According to MACE-MPA-0 (machine-learned potential), La4Ag2O [I4/mmm] has a lowest ω_opt(Γ) (< 0 if imaginary) of 39.25 1/cm.

According to DFT-PBEsol, MgTa4Rh5 [P4/mmm] has a lowest ω_opt(Γ) (< 0 if imaginary) of 46.07 1/cm.

According to rVV10, ScSe5 [Cmcm] has a lowest ω_opt(Γ) (< 0 if imaginary) of 29.59 1/cm.

According to EAM (force field), Co3PdNi2 [P3m1] has a lowest ω_opt(Γ) (< 0 if imaginary) of 59.13 1/cm.

At the PET-OMat-S (machine-learned potential) level, KSrRhH6 [F-43m] shows a lowest ω_opt(Γ) (< 0 if imaginary) of 111.3 1/cm.

According to DFT-PBEsol, Hf2GeN [P63/mmc] has a lowest ω_opt(Γ) (< 0 if imaginary) of 63.47 1/cm.

According to DFT-PBEsol, PdNi3 [C2/m] has a lowest ω_opt(Γ) (< 0 if imaginary) of 138.4 1/cm.

At the DFT-PBEsol level, Au6Ag5Ge [C2/m] shows a lowest ω_opt(Γ) (< 0 if imaginary) of 34.81 1/cm.

According to DFT-PBEsol, Mo8Ru [I4/mmm] has a lowest ω_opt(Γ) (< 0 if imaginary) of 123.5 1/cm.

At the PET-OMat-S (machine-learned potential) level, BaWFeP2 [I-4m2] shows a lowest ω_opt(Γ) (< 0 if imaginary) of 76.78 1/cm.

According to DFT (LDA), Sr4Mg3 [I4/mmm] has a lowest ω_opt(Γ) (< 0 if imaginary) of 48.02 1/cm.

According to PET-OMat-S (machine-learned potential), Sc3Ru2IrAl3 [P-62m] has a lowest ω_opt(Γ) (< 0 if imaginary) of 103.4 1/cm.

At the DFT-PBEsol level, CrAg8 [I4/mmm] shows a lowest ω_opt(Γ) (< 0 if imaginary) of 94.86 1/cm.

At the MACE-MPA-0+D3(BJ) (machine-learned potential) level, CdTiTeO6 [P312] shows a lowest ω_opt(Γ) (< 0 if imaginary) of 100.7 1/cm.

At the PET-MAD-S 1.6 (machine-learned potential) level, V2Pd2C [R-3m] shows a lowest ω_opt(Γ) (< 0 if imaginary) of 71.75 1/cm.

At the DFT-PBEsol level, Rb2MgCdF6 [Fm-3m] shows a lowest ω_opt(Γ) (< 0 if imaginary) of 70.04 1/cm.

According to DFT-PBEsol, Mn3Pd7 [C2/m] (remark: not the ground state) has a lowest ω_opt(Γ) (< 0 if imaginary) of 72.25 1/cm.

At the DFT-PBEsol level, SrRuZnP [P4/nmm] shows a lowest ω_opt(Γ) (< 0 if imaginary) of 40.77 1/cm.

At the Stillinger-Weber (force field) level, Cd4ZnS4Te [I-4m2] shows a lowest ω_opt(Γ) (< 0 if imaginary) of 50.03 1/cm.

According to SevenNet-l3i5 (machine-learned potential), La6GeTe3S2 [C2/m] has a lowest ω_opt(Γ) (< 0 if imaginary) of 58.61 1/cm.

According to PET-OMAD-S (machine-learned potential), HfAgZn [I4mm] has a lowest ω_opt(Γ) (< 0 if imaginary) of 105.3 1/cm.

According to DFT-PBEsol, TaNb2Mn3 [P4/mmm] has a lowest ω_opt(Γ) (< 0 if imaginary) of 87.50 1/cm.

At the SevenNet-l3i5 (machine-learned potential) level, VRh5 [Cmmm] shows a lowest ω_opt(Γ) (< 0 if imaginary) of 82.85 1/cm.

At the DFT-PBEsol level, Ga2AlB2As5 [R3m] shows a lowest ω_opt(Γ) (< 0 if imaginary) of 47.44 1/cm.